DFT results

C3 N3 Ta2 V4 (P3m1)
functional: r2SCAN+SOC
formation energy: -0.82 eV atom⁻¹